Ba2Pt3AuGa4 (P-4m2, #115) was studied in HSEsol, where its near-Fermi-level density of states (DOS, window half-width ≈ 0.4 eV) equals 0.465 states/eV per atom.
A neutral H interstitial (H_i) in Ti2Si3 (Fmmm, #69) (30 atoms/cell) was studied in DFT-LDA, where its near-Fermi-level density of states (DOS, window half-width ≈ 0.4 eV) equals 0.366 states/eV per atom.
A neutral Bi vacancy (V_Bi) (site 2 of 2) in Bi3AsSe2 (C2/c, #15) (36 atoms/cell) was studied in DFT (PBEsol), where its near-Fermi-level density of states (DOS, window half-width ≈ 0.4 eV) equals 0.435 states/eV per atom.
Y3Pt12Sn (P4/mmm, #123) was studied in SOGGA11, where its near-Fermi-level density of states (DOS, window half-width ≈ 0.4 eV) equals 0.591 states/eV per atom.
Vanadium at the Fe position in FePt3 (P4/mmm, #123) (1/8 substitution) was studied in DFT (PBEsol), where its near-Fermi-level density of states (DOS, window half-width ≈ 0.4 eV) equals 0.955 states/eV per atom, its spin polarization near the Fermi level equals -4.32 %, its net spin magnetic moment per cell equals 4.811 Bohr magnetons and its largest local magnetic moment (spin contribution) equals 3.315 Bohr magnetons.
WRu3Ge4 (R3, #146) was studied in hybrid DFT (HSE06), where its near-Fermi-level density of states (DOS, window half-width ≈ 0.4 eV) equals 0.414 states/eV per atom.
Sc4Pt2PdAg (R-3m, #166) was studied in hybrid DFT (HSE06), where its near-Fermi-level density of states (DOS, window half-width ≈ 0.4 eV) equals 0.497 states/eV per atom.
Ru5Ir2Ni3 (P3m1) was studied in OFR2, where its near-Fermi-level density of states (DOS, window half-width ≈ 0.4 eV) equals 1.137 states/eV per atom, its spin polarization near the Fermi level equals -19.42 % and its largest local magnetic moment (spin contribution) equals 0.626 Bohr magnetons.
AlB2-type YB2 (P6/mmm, #191) was studied in PBEsol+SOC, where its near-Fermi-level density of states (DOS, window half-width ≈ 0.4 eV) equals 0.346 states/eV per atom.
Within DFT (r2SCAN), a neutral Y vacancy (V_Y) (site 3 of 4) in Y4MnGe8 (Pmm2, #25) (26 atoms/cell) is found to have a near-Fermi-level density of states (DOS, window half-width ≈ 0.4 eV) of 0.439 states/eV per atom, a spin polarization near the Fermi level of -16.42 %, a net spin magnetic moment per cell of 7.369 Bohr magnetons and a largest local magnetic moment (spin contribution) of 3.462 Bohr magnetons.
A neutral Cr vacancy (V_Cr) in MoCrC (P3m1, #156) (27 atoms/cell) was studied in HSEsol, where its near-Fermi-level density of states (DOS, window half-width ≈ 0.4 eV) equals 0.451 states/eV per atom.
IrCo10Ni3 (P3m1) was studied in SOGGA, where its near-Fermi-level density of states (DOS, window half-width ≈ 0.4 eV) equals 1.074 states/eV per atom, its spin polarization near the Fermi level equals -47.84 % and its largest local magnetic moment (spin contribution) equals 1.738 Bohr magnetons.